DFT results

Within r²SCAN, La3Ta3N8 [P2_1/c] is found to have a calculated energy gap of 0.11 eV.
Ni4GaGeSi2 [Pm] was studied in r2SCAN+rVV10, where its crystal density equals 7.25 g cm⁻³, its decomposition energy (negative if stable) equals 38 meV per atom, its cohesive energy (E_coh) equals 4.95 eV per atom and its N(EF) equals 0.24 per eV per atom.